| Formula | Symmetry | Functional | Mean distance from the Ta site to its 12 nearest neighbours [Å] |
|---|---|---|---|
| monoclinic TaAl intermetallic | P21/m, #11 | DFT-r2SCAN | 2.896 |